gasparite-(Ce) (cerium(III) arsenate) by DFT-HSE06 => calculated bandgap 4.19 eV
RbAgS4 (P212121) by r2SCAN+rVV10 => calculated bandgap 2.08 eV
trigonal IrTlPbH<sub>6</sub> (P3m1) by DFT-HSE06 => calculated bandgap 2.85 eV
monoclinic ZrRuGa<sub>2</sub> (P2<sub>1</sub>/m) by DFT-r2SCAN => calculated bandgap 0.00 eV
L-SbOF (Pnma) by DFT-HSE06 => calculated bandgap 4.18 eV
orthorhombic Co<sub>2</sub>Ni<sub>5</sub>Pd (Pbam) by DFT-HSE06 => calculated bandgap 0.00 eV
cubic Ho<sub>4</sub>PdGa<sub>12</sub> (Im-3m) by DFT-r2SCAN (remark: 4f levels left out) => calculated bandgap 0.00 eV
cubic Ag<sub>3</sub>GeO<sub>4</sub> (P-43n) by DFT-HSE06 => calculated bandgap 0.00 eV
monoclinic C<sub>8</sub>H<sub>12</sub>Ag<sub>2</sub>FeN<sub>4</sub>O<sub>2</sub>S<sub>2</sub> (P2<sub>1</sub>/c) by DFT-HSE06 => calculated bandgap 3.16 eV
cubic Ni<sub>3</sub>AgO (Pm-3m) by DFT-r2SCAN => calculated bandgap 0.00 eV
monoclinic CaZn<sub>3</sub>Si<sub>2</sub> (C2/m) by DFT-HSE06 => calculated bandgap 0.00 eV
orthorhombic ferric oxychloride (Pmmn) by DFT-HSE06 => calculated bandgap 2.93 eV [experiment: band gap 1.9 eV]